Calculated properties

| crystal | space group | theory | remark | result |
|---|---|---|---|---|
| TiMnBe4 | F-43m | r2SCAN meta-GGA | - | mean atomic volume 9.8 Å^3/atom |
| PrLuO3 perovskite | - | HSE06 hybrid DFT | 4f levels left out | calculated minimum direct band gap 6.17 eV; bandgap calculated with spin–orbit coupling (SOC) 6.02 eV |
| RuBe3 | I4/mmm | r2SCAN meta-GGA | - | elastic shear modulus 142 GPa; E-modulus 340 GPa |
| CoCuSb2 | P-3m1 | r2SCAN meta-GGA | - | ΔHf 0.00 eV per atom |